Calculated properties

The (100) surface of InS (Pnnm) was studied in r²SCAN (remark: perhaps lowered by a distortion), where its E_surf equals 0.5 J/m2.
aluminum monoselenide (AlSe) (R3m) was studied in HSE, where its calculated minimum vertical gap between the valence and conduction bands equals 3.32 eV, its calculated band gap including spin-orbit coupling equals 2.40 eV, its D_calc equals 3.14 g/cm3 and its E_compound − E_competing phases equals -11 meV atom⁻¹.
Within QSGW, AgAl3P2Te2 (P-4m2) is found to have a calculated bandgap energy of 1.9 eV.
Within r²SCAN+rVV10, Al2Cu2STe3(11-1) surface (C2) is found to have an E_surf of 0.5 J/m2.